Task: estimate the PBEsol on rescaled r2SCAN geometries result for a free-standing 4.12 nm thick (001) film of NbAs [I41md] (28 atomic layers, unlike faces with the top one Nb-terminated).
Answer: electronic density of states at the Fermi energy, N(EF) 0.237 states/(eV atom)

Task: estimate the LDA on PBEsol geometries result for randomly placed Re atoms on W sites in W [Im-3m] (25.0 per 100 lattice sites).
Answer: electronic density of states at the Fermi energy, N(EF) 0.71 states/(eV atom)

Q: What does GGA-PBEsol give for randomly placed Mo atoms on Ni sites in NiSi [Pnma] (defect-to-lattice-site ratio 3.1:100, corresponding to 6% of the nickel positions) (remark: a cell changed shape, which a film might not allow)?
A: The electronic density of states at the Fermi energy, N(EF) is 0.30 states/(eV atom).

Q: What does r2SCAN on PBEsol geometries give for randomly placed W atoms on Ti sites in TiSi₂ [Fddd] (defect-to-lattice-site ratio 2.9:100, corresponding to 9% of the titanium positions)?
A: The electronic density of states at the Fermi energy, N(EF) is 0.28 states/(eV atom).

Q: What does r2SCAN on PBEsol geometries give for randomly placed interstitial F atoms in Nb [Im3̄m] (N_defects/N_sites = 6.0/100)?
A: The electronic density of states at the Fermi energy, N(EF) is 1.0 states/(eV atom).

Q: What does GGA-PBEsol give for Ni₄₈Al₁₂N₄₀ in the amorphous state (liquid-quenched, initial magnetic moments all aligned) (remark: some light atoms bonded to each other; partly a metal with trapped N2 molecules; its elements have begun to separate, so it may depend on the cell's size; not fully relaxed; a learned potential made the glass)?
A: The D(EF) is 0.55 states/(eV atom).

Task: estimate the r2SCAN on PBEsol geometries result for randomly placed V atoms on Al sites in RuAl [Pm3̄m] (defect-to-lattice-site ratio 2.8:100, corresponding to 6% of the aluminum positions).
Answer: electronic density of states at the Fermi energy, N(EF) 0.73 states/(eV atom)

Q: What does GGA-PBEsol give for randomly placed Sb atoms on Ir sites in Ir [Fm3̄m] (N_defects/N_sites = 12.0/100)?
A: The electronic density of states at the Fermi energy, N(EF) is 0.92 states/(eV atom).

Task: estimate the RPBE on rescaled r2SCAN geometries result for a free-standing 1.82 nm thick (111) film of OsAl [Pm3̄m] (21-layer slab, Al-terminated on both sides).
Answer: electronic density of states at the Fermi energy, N(EF) 0.824 states/(eV atom)

Q: What does r²SCAN give for a free-standing 0.72 nm thick (0001) film of TaN [P6̄m2] (ordered array of 6.7 hydrogen adatoms per nm² on the upper face of 5 atomic layers ending in tantalum on both sides) (remark: magnetic here, unlike the bulk, perhaps spuriously; functionals differ widely on its moments; not relaxed again in its lowest spin state; another spin state competes)?
A: The density of states at the Fermi energy per conductor atom is 0.329 states/(eV atom).

Task: estimate the GGA-PBEsol result for randomly placed Cu atoms on Ta sites in TaC [Fm3̄m] (defect-to-lattice-site ratio 12.0:100, corresponding to 24% of the tantalum positions) (remark: not fully relaxed).
Answer: electronic density of states at the Fermi energy, N(EF) 0.38 states/(eV atom)

Task: estimate the RPBE on rescaled PBEsol geometries result for a free-standing 0.56 nm diameter [111] nanowire of Ni [Fm3̄m] (14-atom repeat unit) (remark: a lower magnetic state may have been missed).
Answer: electronic density of states at the Fermi energy, N(EF) 2.26 states/(eV atom)